Simulation summary

We ran BLYP on Cs4PdPtTe4 in C2/m and found that its ΔEf is -1.0 eV/atom.
We ran MACE-MPA-0 (machine-learned potential) on a neutral missing palladium atom (V_Pd) (site 1 of 4) in Ca2MnPd7P3 in I-4m2 (26-atom supercell, elemental reference states) and found that its E_f is 1.6 eV.
When a bismuth substitutional on cadmium (Bi_Cd) in Ca2CdAsSb in Cmc21 (1 in every 6 substituted) is calculated with vdW-DF2, the substitution energy E_sub is 1.7 eV.
We ran PBEsol on a platinum substitutional on silicon (Pt_Si) in gupeiite (Fe3Si) (1 in every 8 substituted) and found that its substitution energy E_sub is 2.0 eV.